Calculated properties

* Co₂NiB₂ (Cmmm), (0 1 0) facet: r²SCAN surface energy 2.3 J/m²
* Mn₂AlGe (I4/mmm), (2 1 3) facet: r²SCAN surface energy 1.3 J/m²
* BaTi₂Te₄ (C2/m), (1 0 0) facet: r²SCAN surface energy 0.4 J/m²
* AuAs₂P (I4̄2d), (1 1 2) facet: r²SCAN+rVV10 surface energy 0.5 J/m²
* Mn₃Co₃Ga₂ (Pmmm), (0 1 0) facet: r²SCAN surface energy 1.9 J/m²
* Nb₃Zn (Pm3̄n), (1 0 0) facet: r²SCAN surface energy 2.2 J/m²
* Si₂B₁₁P (Cm), (2 0 1̄) facet: r²SCAN (remark: may be polar) surface energy 2.9 J/m²
* Ge (I41/a), (312) surface: r²SCAN surface energy 0.7 J/m²; vs experiment: Ge (Fd-3m): surface energy 1.06 J/m² ({111} implied)
* CoAl₂ (Fm3̄m), (1 1 1) facet, no spin: r²SCAN surface energy 1.6 J/m²
* CrTe (F-43m), (110) surface: r²SCAN surface energy 0.2 J/m²
* RbAg(NO₃)F (P6̄m2), (112̄2) facet: r²SCAN surface energy 0.3 J/m²
* MnRu (Pm3̄m), (2 1 1) facet: r²SCAN surface energy 2.7 J/m²
* NiPd₂CuAu₄ (P4/mmm), (1 1 1) facet: PBEsol surface energy 1.5 J/m²
* InRhO₂(OH)₂ (Pm), (1 1 1̄) facet: r²SCAN+rVV10 (remark: may be polar) surface energy 1.6 J/m²
* MgB₂O₄ (magnesium metaborate) (P2₁/c), (1 0 0) facet: r²SCAN surface energy 1.0 J/m²
* ScSn₂SbS₆ (P2₁), (0 1 0) facet: r²SCAN+rVV10 surface energy 0.2 J/m²